Computed values

When the (100) CsCl-type LiAg surface is calculated with RPBE (remark: on the Li side of (100), C next to Ag and Li, O to Li), the dissociative adsorption barrier of gas-phase CO (RPBE) is 1.38 eV, the RPBE energy barrier for CO dissociation from the molecularly adsorbed state is 1.74 eV, the RPBE transition-state energy for CO dissociation is 1.38 eV and the E_ads(dissociated CO, adjacent fragments, RPBE) is 0.14 eV.

When the (112) LaNi2As2 surface in P4/nmm, tetragonal is calculated with RPBE (remark: on (112), next to La and Ni), the dissociative adsorption barrier of gas-phase CO (RPBE) is 1.45 eV, the RPBE energy barrier for CO dissociation from the molecularly adsorbed state is 2.80 eV and the RPBE transition-state energy for CO dissociation is 1.45 eV.